First-principles data

compound, symmetry, system, functional, result
ThAu2Ge2, I4/mmm, "(101) surface, ending in Au over Ge", r2SCAN, work function 4.60 eV
Sc3SeBr7, "P3m1, trigonal", -, HSE06, computed layer band gap 3.68 eV